germanium-I, C_Ge-V_Ge complex, at the measured lattice, charge -1, spin 1/2, about Cs symmetry, nucleus: Ge with 4 Ge at 2.45 to 2.46 Å, 5.81 Å from the atom with the most spin / r²SCAN on HSE06 geometries (remark: sensitive to the k-mesh; the isotropic part lacks core polarization) / ⁷³Ge isotropic HF parameter a: -3.28 MHz / uniaxial part (A∥ − A_iso)/2 of the Ge-73 hyperfine tensor: -0.76 MHz
α-quartz germanium oxide (space group P3₁21), N_O-N_O complex, charge +1, spin 1/2, about C1 symmetry, nucleus: Ge with 3 O at 1.72 to 1.74 Å and 1 N at 1.95 Å, 1.95 Å from the atom with the most spin / DD-PBE0 on HSE06 geometries (remark: the isotropic part lacks core polarization) / ⁷³Ge isotropic HF parameter a: 10.3 MHz / uniaxial part (A∥ − A_iso)/2 of the Ge-73 hyperfine tensor: 0.50 MHz
zinc blende SiGe, Crᵢ defect, an ordered alloy, charge +1, spin 5/2, about Td symmetry, nucleus: Ge with 4 Si at 2.39 to 2.40 Å, 4.9 Å from the atom with the most spin, mean of 4 alike / PBEsol on HSE06 geometries (remark: the isotropic part lacks core polarization) / ⁷³Ge isotropic HF parameter a: -1.98 MHz / uniaxial part (A∥ − A_iso)/2 of the Ge-73 hyperfine tensor: -0.18 MHz